Calculated properties

[DFT (r2SCAN)] tripotassium vanadate (space group No. 121): net moment = 0.00 μB/atom
[DFT (r2SCAN)] MgCd3O4 (space group No. 65): density = 7.24 g/cm³, energy above competing phases = 61 meV/atom, cohesive energy = 3.66 eV/atom
[DFT (r2SCAN)] GaVO2 (space group No. 166): shear modulus = 77 GPa, Young's modulus = 191 GPa
[DFT (r2SCAN)] TaWSi (space group Fmmm): theoretical band gap = 0.00 eV
[DFT (r2SCAN)] RuIr2Zn9 (space group No. 194): density = 10.96 g/cm³, energy above competing phases = 43 meV/atom, cohesive energy = 3.02 eV/atom, states at Fermi level = 0.39 per eV per atom
[DFT (r2SCAN)] KGeNbO5 (space group No. 2): net moment = 0.00 μB/atom
[DFT (r2SCAN)] TlHfO(AsO4) (space group No. 33): hole self-trapping energy = 1.11 eV, depth of the self-trapped hole's level = 2.66 eV
[PBE0] LiBa7Ca8(O2)16 (space group No. 1): density = 4.23 g/cm³, energy above competing phases = 67 meV/atom
[DFT (PBEsol)] Zr8Ti4In4C6Bi3As (space group No. 164): volume = 18.1 Å³/atom
[DFT (r2SCAN)] RhPt4 (space group No. 87), (100) surface plane: surface energy = 2.14 J/m2
[r2SCAN+rVV10] Tl3PmCl6 (space group No. 14), (11-1) surface plane: surface energy = 0.25 J/m2
[DFT (r2SCAN)] RbSc10O3 (space group No. 160): density = 3.47 g/cm³, energy above competing phases = 105 meV/atom, cohesive energy = 4.81 eV/atom, states at Fermi level = 0.42 per eV per atom
[DFT (r2SCAN)] HfZrS3 (space group No. 12): volume = 20.2 Å³/atom
[DFT (r2SCAN)] Ta2Te3 (space group No. 166): energy of formation = -0.17 eV/atom
[DFT (r2SCAN)] Zr3Bi (space group No. 63): density = 8.38 g/cm³, energy above competing phases = 25 meV/atom, cohesive energy = 5.14 eV/atom, states at Fermi level = 0.81 per eV per atom
[DFT (r2SCAN)] Ca5La4Ge10 (space group No. 38): energy of formation = -0.80 eV/atom
[r2SCAN+rVV10] Sr2Mg2As2S (space group R-3m): net moment = 0.00 μB/atom
[hybrid DFT (HSE06)] quartz-type gallium orthoarsenate: theoretical least direct gap = 5.49 eV, theoretical band gap with spin-orbit coupling = 5.40 eV
[an optimally tuned hybrid (PBE-based)] ScAl3N4 (space group No. 65): theoretical excess of the least direct gap over the band gap, by the optimally tuned hybrid = 0.00 eV, tuned share of exact exchange at short range = 23.3 %, spread of the Wannier function that it's tuned on = 1.47 Å²
[DFT (r2SCAN)] SrZn2F6 (space group No. 162): theoretical band gap = 5.37 eV
[hybrid DFT (HSE06)] Fe3CoAlSi3 (space group No. 146): theoretical band gap = 0.00 eV
[r2SCAN+rVV10] KNa2Th2Mg4P4N2Cl (space group No. 139), (001) surface plane: surface energy = 0.25 J/m2
[r2SCAN+rVV10] Ba2VSe4 (space group No. 11): shear modulus = 15 GPa, Young's modulus = 39 GPa
[r2SCAN+rVV10] LiIr2Te4 (space group No. 166): density = 9.19 g/cm³, energy above competing phases = 103 meV/atom, cohesive energy = 4.24 eV/atom, states at Fermi level = 0.49 per eV per atom